First-principles data

According to hybrid DFT (HSE06), missing O atom near the interface of amorphous ZrO2 with amorphous Al2O3 (2.0 Å into the amorphous ZrO2 from interface 1, at a site bonded to 3 Zr) (remark: one site in one model; shallow levels aren't counted; the defect moves or rebonds away from this site; a lower structure may be missing) has a stable charge state at the VBM of amorphous ZrO2 of 2 e and a stable charge state with the Fermi level at the conduction band minimum of a-ZrO2 of -2 e.